First-principles data

InF<sub>3</sub>(01-12), reaction In(CH3)2* + F* → In vacancy + InF(CH3)2(g) at a top In atom (originally bonded to 6 F), 1.17 nm² cell; RPBE//r²SCAN+rVV10 (remark: not checked against measurements; a state may be metastable); etch product desorption energy 1.04 eV
chlorinated monoclinic HfO2(-111), with 9.2 Cl per nm², reaction Hf(NMe2)2* + 2 Cl* → Hf vacancy + HfCl2(NMe2)2(g) at a top Hf atom (originally bonded to 4 O and 3 Cl), 1.31 nm² cell; HSE06-D3(BJ)//r²SCAN+rVV10 (remark: not checked against measurements; includes the strain of a crowded layer; may include a rearrangement of the surface); etch product desorption energy 2.03 eV
fluorinated monoclinic HfO2(-111), with 18.3 F per nm², reaction Hf(NMe2)3* + F* → Hf vacancy + HfF(NMe2)3(g) at a top Hf atom (originally bonded to already come out onto the surface, 6.3 Å from its site, and has 6 F), in a rebuilt form of the surface, 1.31 nm² cell; r²SCAN+rVV10 (remark: not checked against measurements; the surface has many rebuilt forms, and lower ones may exist; the surface is metastable, as it has a lower form); etch product desorption energy 3.09 eV
HfF4(100), reaction Hf(NH3)2* + 4 F* → Hf vacancy + HfF4(NH3)2(g) at a top Hf atom (originally bonded to 6 F), 1.52 nm² cell; HSE06-D3(BJ)//r²SCAN+rVV10 (remark: not checked against measurements); etch product desorption energy 4.03 eV
LaF<sub>3</sub>(0001), reaction La(hfac)* + 2 F* → La vacancy + LaF2(hfac)(g) at a top La atom (originally bonded to 9 F), 1.33 nm² cell; ωB97M-V//r²SCAN+rVV10 (remark: not checked against measurements); etch product desorption energy 6.32 eV
fluorinated bixbyite In<sub>2</sub>O<sub>3</sub>(111) with 3.4 F/nm², reaction In(C2H5)3* → In vacancy + In(C2H5)3(g) at a top In atom (originally bonded to 3 O and 3 F), 1.78 nm² cell; HSE06-D3(BJ)//r²SCAN+rVV10 (remark: not checked against measurements; a state may be metastable); etch product desorption energy 1.50 eV
clean β-Ga<sub>2</sub>O<sub>3</sub>(010), reaction Ga(CH3COO)3* + 3 H* (on O) → Ga vacancy holding 3 H + Ga(CH3COO)3(g) at a top Ga atom (originally bonded to 3 O), 1.37 nm² cell; r²SCAN+rVV10 (remark: not checked against measurements; a state may be metastable; the surface is metastable, as it has a lower form); etch product desorption energy 5.17 eV
fluorinated alpha-Al<sub>2</sub>O<sub>3</sub>(0001), 15.3 F/nm², reaction Al(CH3CN)2* + 3 F* → Al vacancy + AlF3(CH3CN)2(g) at a top Al atom (originally bonded to 3 O and 3 F), 1.37 nm² cell; r²SCAN+rVV10 (remark: not checked against measurements; a state may be metastable); etch product desorption energy 3.08 eV
YF<sub>3</sub>(010), reaction Y(CH3)* + 2 F* → Y vacancy + YF2(CH3)(g) at a top Y atom (originally bonded to 8 F), 1.66 nm² cell; r²SCAN+rVV10 (remark: not checked against measurements); etch product desorption energy 6.33 eV
AlOF in the amorphous phase, reaction Al(HCOO)* + 2 F* → Al vacancy + AlF2(HCOO)(g) at a top Al atom (originally bonded to 4 F and 2 O), in a rebuilt form of the surface, 1.39 nm² cell; r²SCAN+rVV10 (remark: not checked against measurements; one site of one small amorphous model); etch product desorption energy 6.01 eV
clean bixbyite Y<sub>2</sub>O<sub>3</sub>(111), reaction YCl3(py)* + 3 H* (on O) → Y vacancy holding 3 H + YCl3(py)(g) (py = pyridine) at a top Y atom (originally bonded to 5 O), 1.94 nm² cell; ωB97M-V//r²SCAN+rVV10 (remark: not checked against measurements; a state may be metastable); etch product desorption energy 5.90 eV
clean wurtzite ZnO(10-10) surface, reaction ZnCl2(py)2* + 2 H* (on O) → Zn vacancy holding 2 H + ZnCl2(py)2(g) (py = pyridine) at a top Zn atom (originally bonded to 3 O), 1.34 nm² cell; ωB97M-V//r²SCAN+rVV10 (remark: not checked against measurements; a state may be metastable); etch product desorption energy 3.28 eV
LaCl<sub>3</sub>(10-10), reaction La(CH3)2* + Cl* → La vacancy + LaCl(CH3)2(g) at a top La atom (originally bonded to 8 Cl), 1.96 nm² cell; HSE06-D3(BJ)//r²SCAN+rVV10 (remark: not checked against measurements); etch product desorption energy 4.59 eV
ZnF<sub>2</sub>(110), reaction Zn(Me2amd)2* → Zn vacancy + Zn(Me2amd)2(g) (Me2amd = N,N'-dimethylacetamidinate) at a top Zn atom (originally bonded to 5 F), 1.65 nm² cell; r²SCAN+rVV10 (remark: not checked against measurements; a state may be metastable); etch product desorption energy 4.08 eV
fluorinated anatase TiO<sub>2</sub>(101) at an F density of 10.3 per nm², reaction Ti(hfac)* + 3 F* → Ti vacancy + TiF3(hfac)(g) at a top Ti atom (originally bonded to 4 O and 2 F), 1.16 nm² cell; HSE06-D3(BJ)//r²SCAN+rVV10 (remark: not checked against measurements); etch product desorption energy 3.54 eV
AlF<sub>3</sub> in the amorphous phase, reaction Al(NMe2)* + 2 F* → Al vacancy + AlF2(NMe2)(g) at a top Al atom (originally bonded to 5 F), 1.39 nm² cell; r²SCAN+rVV10 (remark: not checked against measurements; one site of one small amorphous model); etch product desorption energy 4.32 eV
bare rutile SnO2(110), reaction Sn(OCH3)4* + 4 H* (on O) → Sn vacancy holding 4 H + Sn(OCH3)4(g) at a top Sn atom (originally bonded to 5 O), 1.29 nm² cell; r²SCAN+rVV10 (remark: not checked against measurements; a state may be metastable; sensitive to the slab's thickness); etch product desorption energy 3.58 eV
ZrF<sub>4</sub> (β polymorph), (100) surface, reaction Zr(OiPr)3* + F* → Zr vacancy + ZrF(OiPr)3(g) at a top Zr atom (originally bonded to 6 F), 1.54 nm² cell; r²SCAN+rVV10 (remark: not checked against measurements; a state may be metastable); etch product desorption energy 4.06 eV
fivefold site of GaF<sub>3</sub>(01-12), reaction GaI* + 2 F* → Ga vacancy + GaF2I(g) at a top Ga atom (originally bonded to 5 F), 2.01 nm² cell; ωB97M-V//r²SCAN+rVV10 (remark: not checked against measurements; a state may be metastable); etch product desorption energy 4.27 eV
F-covered monoclinic ZrO<sub>2</sub>(-111), 18.0 F atoms/nm², reaction Zr(TMEDA)* + 4 F* → Zr vacancy + ZrF4(TMEDA)(g) (TMEDA = tetramethylethylenediamine) at a top Zr atom (originally bonded to already come out onto the surface, 6.4 Å from its site, and has 6 F), in a rebuilt form of the surface, 1.33 nm² cell; r²SCAN+rVV10 (remark: not checked against measurements; the surface has many rebuilt forms, and lower ones may exist; the surface is metastable, as it has a lower form); etch product desorption energy 3.25 eV
CaF<sub>2</sub>(111), reaction Ca(CH3COO)* + F* → Ca vacancy + CaF(CH3COO)(g) at a top Ca atom (originally bonded to 7 F), 1.52 nm² cell; ωB97M-V//r²SCAN+rVV10 (remark: not checked against measurements); etch product desorption energy 6.09 eV
CoCl2(10-14), reaction Co(NMe3)* + 2 Cl* → Co vacancy + CoCl2(NMe3)(g) at a top Co atom (originally bonded to 5 Cl), 1.49 nm² cell; r²SCAN+rVV10 (remark: not checked against measurements); etch product desorption energy 2.59 eV
(110) surface of molybdenum with one adatom, reaction Mo(CO)6* → Mo(CO)6(g) at the added Mo atom (originally bonded to 4 Mo), 1.75 nm² cell; r²SCAN+rVV10 (remark: not checked against measurements; a state may be metastable); etch product desorption energy 5.39 eV
NiCl2(10-14), reaction Ni(Me2amd)2* → Ni vacancy + Ni(Me2amd)2(g) (Me2amd = N,N'-dimethylacetamidinate) at a top Ni atom (originally bonded to 5 Cl), 1.44 nm² cell; r²SCAN+rVV10 (remark: not checked against measurements); etch product desorption energy 3.41 eV